{"compound": "ice XIc (H₂O)", "method": "r²SCAN+rVV10", "depth of the polar well [meV per atom]": 105.9, "barrier to reversing the polarisation [meV per atom]": 105.9}